First-principles data

Formula; Symmetry; Method; Remark; ΔE_mix vs. Pm3̄m Pd₃Sn and Pm3̄m La₃Sn [meV/atom]
tetragonal La2 Pd1 Sn1; #123; LDA (VWN); doubtful: it includes the strain energy of another functional's geometry; -124.4